## FePd5 (P4/mmm)
EAM (force field) results
bulk modulus: 189 GPa

## LuAuSi (P-6m2), uniaxially strained by +2.25% along [0001]
vdW-DF-cx results
density of states N(E) averaged over approximately EF ± 0.2 eV: 0.333 states/eV per atom